Computed values

[PBE+D3] ordered Al0.25In0.75P in P-43m (remark: doubtful: it includes the strain energy of another functional's geometry): InP–AlP mixing energy (F-43m endmembers as reference) = -27.82 meV per atom